Computed values

[r2SCAN+SOC] ordered MgIn0.8Al0.2 (space group P4/mmm), (1 0 1) facet, 9.4 Å film (remark: doubtful: it includes the strain energy of another functional's geometry): E_surf = 0.72 J/m²
[DFT (PBEsol)] Bi2InSbTe6, thin (010)-oriented layer, about 10 Å thick (on the ordered crystal's own axes): length of lattice vector a = 4.422 angstrom, cell length b = 22.46 angstrom, average nearest-neighbor distance = 3.030 angstrom, z_max − z_min of the atomic positions = 6.258 angstrom
[DFT (PBEsol)] Au2Ca3Sr4 (space group C2/m): DOS near E_F (about ±0.2 eV) = 0.957 states/eV per atom, arithmetic mean of the Voigt and Reuss shear moduli = 7.78 GPa, VRH-averaged elastic modulus E = 20.82 GPa, isotropic Poisson ratio (VRH) = 0.338, longitudinal wave speed c_L in a polycrystal = 2.744 km s⁻¹, S-wave velocity of the polycrystalline material = 1.359 km s⁻¹
[DFT (r2SCAN)] InNH5OF4 (space group P-1), neutral F vacancy (site 1 of 4), 24-atom cell: total spin magnetic moment of the cell = 1 μB, largest atomic spin magnetic moment = 0.359 μB